Relaxed structures from a DFT study of interstitial Ru in SiC (P63mc)

They can include metastable forms and reference structures, such as a clean host or a free molecule. Learned potentials proposed many of the starting structures, and made any amorphous part.

A periodic cell (C80RuSi80, charge -1, net moment 1 μB), relaxed in HSE06:
161
Lattice="-6.1558 10.6622 0 7.6948 -2.6655 -10.0772 -12.3116 -5.3311 0" pbc="T T T"
Si -3.066 -5.321 -10.073
Si -9.23 0.001 -10.066
Si 3.073 0.007 -10.073
Si -10.748 2.677 -10.07
Si -7.68 2.672 -10.07
Si -3.09 5.326 -10.06
Si -6.149 -5.305 -10.048
C -6.156 -5.319 -8.171
C -3.079 -5.328 -8.188
C -7.698 -2.662 -8.189
C -4.624 -2.669 -8.209
C -1.545 -2.675 -8.221
C 1.534 -2.665 -8.196
C 4.613 -2.66 -8.198
C -9.234 0.002 -8.182
C -6.169 0.004 -8.205
C -3.094 0.006 -8.221
C 0.004 0.009 -8.217
C 3.078 0.007 -8.188
C -10.768 2.668 -8.182
C -7.691 2.666 -8.182
C -4.624 2.667 -8.198
C -1.544 2.667 -8.196
C 1.542 2.67 -8.191
C -6.159 5.33 -8.195
C -3.088 5.327 -8.178
C -0.006 5.329 -8.187
Si -4.616 -6.216 -7.555
Si -3.085 -3.55 -7.571
Si -0.003 -3.553 -7.571
Si -6.159 -3.546 -7.552
Si -7.699 -0.887 -7.557
Si -4.634 -0.895 -7.591
Si -1.544 -0.89 -7.612
Si 1.537 -0.888 -7.569
Si 4.614 -0.886 -7.558
Si -9.232 1.779 -7.554
Si -6.156 1.775 -7.557
Si -3.084 1.782 -7.576
Si -0.002 1.782 -7.572
Si 3.075 1.78 -7.555
Si -7.696 4.446 -7.557
Si -4.625 4.44 -7.554
Si -1.544 4.439 -7.553
Si 1.535 4.445 -7.557
Si -3.082 7.111 -7.56
Si -0.004 7.11 -7.565
C -1.551 -0.938 -5.813
C -7.693 -6.221 -5.666
C -9.236 -3.552 -5.661
C -6.164 -3.556 -5.663
C -3.104 -3.575 -5.683
C -10.778 -0.881 -5.665
C -7.713 -0.888 -5.666
C -4.674 -0.909 -5.72
C 1.558 -0.891 -5.68
C -12.318 1.776 -5.67
C -9.236 1.78 -5.662
C -6.161 1.775 -5.662
C -3.097 1.805 -5.691
C 0.009 1.804 -5.683
C -10.777 4.436 -5.664
C -7.697 4.442 -5.663
C -4.625 4.44 -5.662
C -1.545 4.433 -5.659
C -6.143 7.089 -5.682
C -3.084 7.107 -5.665
Si -1.545 -2.731 -5.094
Si -3.178 0.035 -5.13
Si 0.05 0.042 -5.085
Si -9.226 -5.328 -5.034
Si -6.157 -5.334 -5.043
Si -10.769 -2.655 -5.035
Si -7.698 -2.664 -5.038
Si -4.623 -2.666 -5.042
Si -9.244 0.005 -5.041
Si -6.176 -0.004 -5.038
Si -1.544 2.642 -5.029
Si -10.78 2.663 -5.044
Si -7.697 2.667 -5.038
Si -4.625 2.669 -5.034
Si -9.241 5.323 -5.036
Si -6.156 5.326 -5.034
Si -3.083 5.327 -5.041
Si -0.01 5.33 -5.044
Si -4.628 8.001 -5.041
Si -1.545 7.995 -5.044
Ru -1.61 -0.718 -3.65
C -7.699 -2.663 -3.151
C -4.669 -2.719 -3.155
C -3.453 -0.095 -3.222
C -12.313 0.021 -3.156
C -9.253 0.014 -3.155
C -6.227 0.002 -3.151
C -13.854 2.661 -3.156
C -10.779 2.664 -3.157
C -7.699 2.668 -3.151
C -12.305 5.313 -3.156
C -3.083 5.329 -3.151
C -4.599 7.986 -3.153
C -9.176 -5.322 -3.148
C -10.748 -2.63 -3.147
C 0.236 0.056 -3.109
C -4.627 2.679 -3.146
C -1.518 2.73 -3.139
C -9.241 5.305 -3.15
C -6.151 5.314 -3.148
C -7.707 7.845 -3.15
Si -10.679 -4.402 -2.496
Si -7.665 -4.441 -2.523
Si -3.176 -1.851 -2.451
Si -9.225 -1.757 -2.526
Si -6.17 -1.775 -2.524
Si -12.288 -1.742 -2.519
Si -13.859 0.889 -2.527
Si -10.783 0.897 -2.528
Si -7.728 0.895 -2.524
Si -4.707 0.91 -2.508
Si -12.319 3.547 -2.53
Si -9.242 3.546 -2.526
Si -15.383 3.564 -2.524
Si -6.155 3.557 -2.522
Si -3.082 3.557 -2.512
Si -10.778 6.19 -2.524
Si -7.695 6.178 -2.511
Si -4.619 6.214 -2.523
Si -6.101 8.865 -2.458
Si -1.318 1.035 -2.413
C -10.736 -4.424 -0.603
C -12.303 -1.769 -0.624
C -9.227 -1.772 -0.635
C -6.156 -1.773 -0.625
C -13.856 0.891 -0.631
C -10.778 0.892 -0.637
C -7.703 0.894 -0.632
C -4.637 0.906 -0.615
C -1.517 0.925 -0.57
C -15.394 3.562 -0.627
C -12.32 3.557 -0.639
C -9.239 3.552 -0.634
C -6.155 3.559 -0.63
C -3.077 3.558 -0.616
C -13.839 6.224 -0.628
C -10.772 6.217 -0.625
C -7.696 6.202 -0.615
C -4.619 6.224 -0.624
C -9.25 8.877 -0.588
C -6.151 8.884 -0.589
Si -7.693 -2.662 -0.006
Si -12.313 0.005 -0.011
Si -9.237 0 -0.016
Si -6.163 0.006 -0.003
Si -3.083 0.012 -0.022
Si -13.858 2.67 -0.012
Si -10.782 2.67 -0.019
Si -7.693 2.672 -0.015
Si -12.311 5.331 -0.006
Si -9.235 5.326 -0.004
Si -6.156 5.331 0
Si -3.081 5.336 -0.001
Si -7.7 7.987 -0.002

A periodic cell (C80RuSi80, charge -2), relaxed in HSE06:
161
Lattice="-6.1558 10.6622 0 7.6948 -2.6655 -10.0772 -12.3116 -5.3311 0" pbc="T T T"
Si -6.154 -5.328 -10.065
Si -3.065 -5.327 -10.074
Si 1.529 -2.659 -10.074
Si -9.229 -0.001 -10.065
Si 3.073 0.005 -10.071
Si -7.681 2.672 -10.07
Si -1.538 2.652 -10.075
Si 1.541 2.658 -10.071
Si -3.08 5.328 -10.064
C -6.153 -5.325 -8.179
C -3.076 -5.329 -8.189
C -7.691 -2.664 -8.187
C -4.618 -2.666 -8.202
C -1.541 -2.68 -8.235
C 1.534 -2.667 -8.192
C 4.612 -2.663 -8.187
C -9.228 -0.002 -8.179
C -6.158 0.001 -8.197
C -3.093 0.005 -8.237
C 0.014 0.008 -8.234
C 3.084 0.008 -8.186
C -10.768 2.667 -8.188
C -7.687 2.664 -8.181
C -4.618 2.664 -8.196
C -1.543 2.661 -8.192
C 1.549 2.666 -8.186
C -6.156 5.328 -8.196
C -3.084 5.327 -8.178
C -0.001 5.324 -8.187
Si -4.613 -6.22 -7.557
Si -0.004 -3.552 -7.568
Si -6.151 -3.55 -7.552
Si -3.077 -3.55 -7.568
Si -7.691 -0.888 -7.553
Si -4.614 -0.889 -7.572
Si -1.538 -0.888 -7.628
Si 1.539 -0.887 -7.569
Si 4.618 -0.888 -7.555
Si -9.232 1.779 -7.557
Si -6.151 1.774 -7.555
Si -3.078 1.772 -7.568
Si 0.001 1.775 -7.569
Si -7.693 4.445 -7.556
Si -4.621 4.439 -7.553
Si -1.54 4.436 -7.554
Si 1.539 4.442 -7.556
Si -3.083 7.109 -7.554
Si -0.002 7.106 -7.567
Si 3.081 1.778 -7.549
C -1.541 -0.891 -5.873
C -7.684 -6.218 -5.662
C -9.226 -3.55 -5.657
C -3.096 -3.579 -5.683
C -6.148 -3.55 -5.66
C -10.771 -0.882 -5.663
C -7.7 -0.887 -5.661
C -4.648 -0.892 -5.686
C 1.574 -0.889 -5.683
C -12.315 1.772 -5.669
C -9.233 1.779 -5.664
C -6.156 1.776 -5.661
C -3.091 1.799 -5.684
C 0.016 1.806 -5.684
C -10.771 4.435 -5.664
C -7.694 4.441 -5.662
C -4.621 4.439 -5.662
C -1.543 4.434 -5.662
C -6.141 7.085 -5.683
C -3.084 7.109 -5.661
Si -1.54 -2.728 -5.084
Si -3.133 0.029 -5.084
Si 0.06 0.034 -5.084
Si -9.222 -5.329 -5.029
Si -6.147 -5.329 -5.041
Si -10.766 -2.659 -5.031
Si -7.687 -2.664 -5.035
Si -4.597 -2.655 -5.033
Si -9.237 0.003 -5.041
Si -6.162 0 -5.029
Si -1.539 2.641 -5.035
Si -10.778 2.661 -5.045
Si -7.693 2.667 -5.038
Si -4.618 2.667 -5.029
Si -9.235 5.324 -5.032
Si -6.154 5.329 -5.03
Si -3.081 5.329 -5.04
Si -0.007 5.325 -5.044
Si -4.635 8.008 -5.035
Si -1.543 7.995 -5.044
Ru -1.53 -0.883 -3.767
C -12.317 0.001 -3.155
C -9.243 0.012 -3.156
C -13.846 2.663 -3.155
C -10.781 2.653 -3.158
C -7.699 2.665 -3.151
C -1.539 2.7 -3.15
C -12.297 5.326 -3.154
C -3.081 5.329 -3.15
C -4.584 7.981 -3.15
C -9.185 -5.321 -3.143
C -7.691 -2.66 -3.149
C -4.647 -2.685 -3.149
C -10.745 -2.632 -3.146
C -6.197 0.008 -3.144
C -3.248 0.087 -3.069
C 0.176 0.099 -3.067
C -4.636 2.684 -3.145
C -9.244 5.29 -3.146
C -6.148 5.306 -3.146
C -7.702 7.805 -3.07
Si -10.711 -4.409 -2.497
Si -7.668 -4.44 -2.523
Si -12.303 -1.777 -2.524
Si -9.224 -1.762 -2.528
Si -6.159 -1.768 -2.521
Si -3.138 -1.813 -2.463
Si -13.856 0.886 -2.527
Si -10.785 0.884 -2.531
Si -7.713 0.892 -2.525
Si -4.669 0.916 -2.496
Si -1.537 0.958 -2.463
Si -9.246 3.537 -2.527
Si -15.381 3.563 -2.523
Si -12.314 3.552 -2.533
Si -6.153 3.556 -2.524
Si -3.086 3.553 -2.522
Si -10.761 6.208 -2.522
Si -7.695 6.16 -2.498
Si -4.62 6.213 -2.522
Si -6.093 8.851 -2.463
C -10.735 -4.424 -0.599
C -12.307 -1.78 -0.625
C -9.225 -1.777 -0.639
C -6.153 -1.773 -0.622
C -13.853 0.889 -0.63
C -10.78 0.884 -0.641
C -7.703 0.891 -0.635
C -4.648 0.907 -0.599
C -1.538 0.899 -0.585
C -9.24 3.545 -0.637
C -15.389 3.559 -0.623
C -12.319 3.557 -0.643
C -6.151 3.557 -0.634
C -3.077 3.554 -0.622
C -13.836 6.223 -0.627
C -10.767 6.217 -0.623
C -7.694 6.181 -0.599
C -4.617 6.22 -0.622
C -9.243 8.879 -0.585
C -6.145 8.879 -0.585
Si -12.295 -5.323 -0.013
Si -7.69 -2.664 -0.006
Si -12.313 -0.003 -0.01
Si -9.236 -0.006 -0.022
Si -3.092 0.008 -0.01
Si -13.853 2.668 -0.008
Si -10.784 2.665 -0.025
Si -7.688 2.67 -0.022
Si -12.306 5.331 -0.006
Si -3.08 5.33 -0.002
Si -7.695 7.979 -0.011
